First-principles data

- monoclinic ZrO2 (P21/c), Rh on Zr's site, charge 0, spin 1/2, about C1 symmetry, nucleus: Zr with 7 O at 2.06 to 2.28 Å, 3.41 Å from the atom with the most spin: HSE06 hybrid DFT (remark: hardly checked against measurements for such a metal; the isotropic part is numerically unsure by about 3 MHz; the isotropic part lacks core polarization) isotropic ⁹¹Zr hyperfine coupling a -5.60 MHz
- alpha-quartz SiO₂, complex of hafnium at the silicon position and arsenic at the silicon position, charge 0, spin 1/2, about C1 symmetry, nucleus: O with 1 Si at 1.63 Å and 1 As at 1.75 Å, 1.75 Å from the atom with the most spin: r²SCAN on HSE06 geometries (remark: this charge is never the stable one; in a test radical the isotropic part was over 25% off the all-electron value) isotropic ¹⁷O hyperfine coupling a -42.6 MHz, axial ¹⁷O hyperfine coupling b (A∥ = a + 2b) -9.94 MHz